First-principles data

formation of 2 OH* from H2O2* on Mo(110) at a precoverage of 4.5 N(CH3)2 nm⁻², 1.12 nm² cell
functional: harmonic transition-state theory on optB88-vdW//rev-vdW-DF2
remark: the same calculation in rev-vdW-DF2 missed its lab check on clean surfaces' barriers; the layer rearranges into a higher form than its reference, and a lower one may exist; any barrier to entering the layer is left out; only an estimate, as no saddle converged
log10 of the reaction probability per collision from the gas (300 °C, if the layer doesn't block it): 0.0

dissociation of adsorbed Ir(CH2CHCH2)(CO)3 into adsorbed Ir(CH2CHCH)(CO)3 and H on CO-precovered Ir(211) (7.7 CO per nm²), 1.82 nm² cell
functional: harmonic transition-state theory on r2SCAN+rVV10//rev-vdW-DF2
remark: the same calculation in rev-vdW-DF2 missed its lab check on clean surfaces' barriers; only an estimate, as no saddle converged; may be too fast, as any rise to the separated fragments isn't counted
log10 of the reaction probability per collision from the gas (300 °C, if the layer doesn't block it): 0.0

CH3CH2I* → CH2CH2I* + H* on Ru(0001) precovered with 1.3 dmbd nm⁻², 1.59 nm² cell, dmbd: 2,3-dimethylbutadiene
functional: harmonic transition-state theory on rev-vdW-DF2
remark: this method missed its lab check on clean surfaces' barriers; any barrier to entering the layer is left out; may be too fast, as any rise to the separated fragments isn't counted; a reactant or product has no intact minimum; further bonds break past the saddle
log10 of the reaction probability per collision from the gas (300 °C, if the layer doesn't block it): 0.0

the reaction Rh(acac)(cod)* → Rh(cyclo[CCH2CH2CHCHCH2CH2CH])(acac)* + H* on Rh(211) precovered with 5.6 Al per nm², 1.78 nm² cell, acac: acetylacetonate, cod: 1,5-cyclooctadiene
functional: harmonic transition-state theory on RPBE//rev-vdW-DF2
remark: may be too fast, as any rise to the separated fragments isn't counted
log10 of the reaction probability per collision from the gas (300 °C): -5.0